{"compound": "wurtzite AlN co-doped with Mg (12.5% of cation sites) and W (4.17% of cation sites)", "system": "unstressed, disorder represented by a single Al40Mg6W2N48 quasirandom cell", "method": "DFT (PBEsol)", "longitudinal sound speed along c at open circuit [km/s]": 9.17}
{"compound": "P substituting for Co at the coincidence interface of Si-terminated CoSi2(111) with N-terminated WC-type TaN(0001)", "system": "one solute atom per 0.86 nm², matched at 7:12 surface cells, rotated by 10.9°, TaN strained by -2.2% and -2.2%", "method": "RPBE", "remark": "the same calculation in r2SCAN missed its lab check; an idealized interface, with no sites tried inside the TaN; a lower structure may exist; the clean interface may be only metastable; the conductor would break within itself first; the fracture surfaces are metastable", "Rice-Wang change in the work of separation per solute atom (negative if embrittling) (solute on the CoSi2 fracture surface) [eV]": -0.94}